DFT results

NbWSSe3 [P3m1]; GFN1-xTB (tight binding); density of states N(E) averaged over approximately EF ± 0.2 eV: 0.783 states/eV per atom; Voigt–Reuss–Hill shear modulus: 14.66 GPa; Hill-averaged Young's modulus: 40.23 GPa; C11: 112.9 GPa; C12: 38.89 GPa; C13: 18.81 GPa
orthorhombic TiHfB2 [Pmc2_1], +2% uniaxial strain along [100], other dimensions held; DFT-PBEsol; density of states N(E) averaged over approximately EF ± 0.2 eV: 0.504 states/eV per atom; E(ε) − E(0): 6.971 meV per atom; σ_uniaxial (tensile > 0): 9.531 GPa
L12 FeNi3, on the lattice of Ni3Al; DFT-PBE; density of states N(E) averaged over approximately EF ± 0.2 eV: 0.740 states/eV per atom; spin polarization around the Fermi energy: -58.02 %; maximum atom-resolved spin moment: 2.858 Bohr magnetons [measured: unstrained FeNi3 (Cu3Au type, Pm-3m): ordered moment 2.97 μB (for Fe, ordered, neutron diffraction)]
tetragonal AlMnBi2O6 [P4/mmm], at 8 GPa; PBEsol+U; density of states N(E) averaged over approximately EF ± 0.2 eV: 0.088 states/eV per atom; spin polarization around the Fermi energy: 62.65 %; maximum atom-resolved spin moment: 3.810 Bohr magnetons
trigonal Al2Ga [P-3m1]; DFT-PBEsol; density of states N(E) averaged over approximately EF ± 0.2 eV: 0.382 states/eV per atom; mean Fermi speed: 14.42 10⁵ m/s
trigonal Al3Pt2 [P-3m1], on the lattice of Pt2Ga3; DFT-PBE; density of states N(E) averaged over approximately EF ± 0.2 eV: 0.184 states/eV per atom; polarization-averaged intraband plasma energy: 5.295 eV; intraband plasma frequency ωp (E ∥ ab): 5.777 eV; free-carrier plasma energy in the c direction: 4.166 eV; direction-averaged resistivity scaling figure of merit (ρ0λ): 17.63 10⁻¹⁶ Ω m²; ρ0λ within the basal plane: 14.83 10⁻¹⁶ Ω m²
tetragonal lanthanum nickel borocarbide [I4/mmm], on the lattice of LuNi2B2C; DFT-PBE; density of states N(E) averaged over approximately EF ± 0.2 eV: 0.497 states/eV per atom
Tl [P63/mmc]; DFT-PBEsol; density of states N(E) averaged over approximately EF ± 0.2 eV: 0.410 states/eV per atom; polarization-averaged intraband plasma energy: 7.750 eV; intraband plasma frequency ωp (E ∥ ab): 7.247 eV; free-carrier plasma energy in the c direction: 8.667 eV; direction-averaged resistivity scaling figure of merit (ρ0λ): 10.87 10⁻¹⁶ Ω m²; ρ0λ within the basal plane: 12.44 10⁻¹⁶ Ω m²
NbWTe4 [P-6m2]; optB88-vdW; density of states N(E) averaged over approximately EF ± 0.2 eV: 0.548 states/eV per atom
NiAs-type cobalt monoantimonide; DFT-r2SCAN; density of states N(E) averaged over approximately EF ± 0.2 eV: 0.605 states/eV per atom; mean Fermi speed: 5.455 10⁵ m/s
hexagonal elemental barium [P6_3/mmc]; DFT-PBE; density of states N(E) averaged over approximately EF ± 0.2 eV: 1.417 states/eV per atom
monoclinic NiPtIr2Si4 [Pm]; LAK; density of states N(E) averaged over approximately EF ± 0.2 eV: 0.152 states/eV per atom
PtFe4 [I4/mmm]; DFT-r2SCAN; density of states N(E) averaged over approximately EF ± 0.2 eV: 0.658 states/eV per atom; spin polarization around the Fermi energy: -62.63 %; maximum atom-resolved spin moment: 3.080 Bohr magnetons
layered lithium titanium disulfide [P-3m1]; DFT-PBE; density of states N(E) averaged over approximately EF ± 0.2 eV: 0.535 states/eV per atom; mean Fermi speed: 3.547 10⁵ m/s
α-nickel sulphide [P6_3/mmc], +1.2% biaxial strain in the (0001) plane; DFT (LDA); density of states N(E) averaged over approximately EF ± 0.2 eV: 0.630 states/eV per atom; mean Fermi speed: 3.630 10⁵ m/s; E(ε) − E(0): 3.090 meV per atom; average of the two in-plane principal stresses (tension taken as positive): 3.280 GPa
WTa2 [Fmmm]; WC; density of states N(E) averaged over approximately EF ± 0.2 eV: 0.923 states/eV per atom; mean Fermi speed: 5.624 10⁵ m/s